Ca2ScAuS6 [Fm-3m], on the lattice of Ba2ScAuS6 by r2SCAN -> computed bandgap 0.00 eV